Computed values

crystal  symmetry  case  functional  result
SSb2Te2  -  atomically thin sheet  DFT (PBEsol)  calculated largest spacing between adjacent energy levels near the Fermi level 0.646 eV; calculated E_LUMO − E_HOMO 0.646 eV
calcium hexafluoroplumbate(IV) (CaPbF6)  #225  vanadium replacing Pb, site fraction 1/4  DFT (PBEsol)  substitution energy -4.26 eV